Simulation summary

Q: What does LC-ωPBE-D3(BJ)/SMD//B3LYP-D4 give for Si–O bond cleavage in Si(CH₂Cl)(CH₃)₂-OSiH₃ (silylated oxide or low-k film cluster model) by OH⁻ in aqueous solution (3 additional explicit water molecules, 1 M etchant, associative mechanism) (remark: this method missed its lab check)?
A: The Gibbs energy barrier at 25 °C (largest rise from the reactants or any minimum reached first) is 73.5 kJ/mol and the log10 of the Eyring rate per bond in s⁻¹ (25 °C, 1 mol/L of etchant) is -0.1.